DFT results

r2SCAN gives Al₃ZnY₂ (#194) a worst-axis ρ0λ of 18.6 ×10⁻¹⁶ Ω m².

r2SCAN predicts that Mg2Ga6Ge (Immm) has a worst-axis ρ0λ of 9.64 ×10⁻¹⁶ Ω m².

r2SCAN predicts that Pd16SbP5 (P-1) has a worst-axis ρ0λ of 30.0 ×10⁻¹⁶ Ω m².

r2SCAN gives Co2Rh (C2/m) a worst-axis ρ0λ of 12.0 ×10⁻¹⁶ Ω m² and a transport spin polarization of 46 %.

r2SCAN predicts that TiPdAs (Pnma) has a worst-axis ρ0λ of 56.9 ×10⁻¹⁶ Ω m² and a transport spin polarization of 21 %.

r2SCAN predicts that In₂Ca (#74) has a worst-axis ρ0λ of 33.0 ×10⁻¹⁶ Ω m².

r2SCAN predicts that SnNbTi (#194) has a worst-axis ρ0λ of 16.5 ×10⁻¹⁶ Ω m².

r2SCAN gives SnRhZr (#189) a worst-axis ρ0λ of 235 ×10⁻¹⁶ Ω m².

r2SCAN predicts that Ga₂PdRh₂ (#127) has a worst-axis ρ0λ of 15.7 ×10⁻¹⁶ Ω m².

r2SCAN gives PdCo₈ (#139) a worst-axis ρ0λ of 8.31 ×10⁻¹⁶ Ω m² and a transport spin polarization of 55 %.

r2SCAN+U gives RhCuTeO₆ (#15) a worst-axis ρ0λ of 78.4 ×10⁻¹⁶ Ω m² and a transport spin polarization of -100 %.

r2SCAN predicts that Al₄Ir₃Fe (#123) has a worst-axis ρ0λ of 24.1 ×10⁻¹⁶ Ω m².

r2SCAN gives Co₃W₂P (#194) a worst-axis ρ0λ of 14.2 ×10⁻¹⁶ Ω m².

r2SCAN gives Fe7SnN2 (P4/mmm) a worst-axis ρ0λ of 37.4 ×10⁻¹⁶ Ω m² and a transport spin polarization of -20 %.

r2SCAN predicts that ordered SrMg₁.₅Cd₀.₅ (#166) has a worst-axis ρ0λ of 15.3 ×10⁻¹⁶ Ω m².

r2SCAN predicts that Cu₂Ni₃Y (#191) has a worst-axis ρ0λ of 13.0 ×10⁻¹⁶ Ω m².

r2SCAN predicts that Zr2BiS (R3m) has a worst-axis ρ0λ of 16.9 ×10⁻¹⁶ Ω m².

r2SCAN predicts that MgYSe₂ (#160) has a worst-axis ρ0λ of 628 ×10⁻¹⁶ Ω m² and a transport spin polarization of 22 %.

r2SCAN predicts that GaTi₃ (#59) has a worst-axis ρ0λ of 30.0 ×10⁻¹⁶ Ω m².

r2SCAN predicts that Co₂NdGe₂ (#139) has a worst-axis ρ0λ of 19.4 ×10⁻¹⁶ Ω m².

r2SCAN gives BaMg4Ge2 (P42/mnm) a worst-axis ρ0λ of 31.7 ×10⁻¹⁶ Ω m².

r2SCAN predicts that GaZn₂Ta (#123) has a worst-axis ρ0λ of 17.4 ×10⁻¹⁶ Ω m².

r2SCAN+rVV10 gives Pt₂BaSb₂ (#12) a worst-axis ρ0λ of 25.6 ×10⁻¹⁶ Ω m².

r2SCAN predicts that CeRuAl (Pnma) has a worst-axis ρ0λ of 56.4 ×10⁻¹⁶ Ω m².